Calculated properties

a mean-field microkinetic model on optB88-vdW//rev-vdW-DF2 (worse than guessing on published processes) gives thermal ALD of Ru on Ru(0001) from Ru(CO)5, then HCHO (doses: 10 Pa for 2 s then 100 Pa for 10 s, with 5 s purges) (remark: this model missed its lab check; the model has no sink for the precursor's carbon, so any that stays limits growth; unlimited, CVD-like growth from an endless supply of gas, with solid C favoured) a net growth per cycle (GPC) of Ru at 100 °C of 5.5 atoms/nm².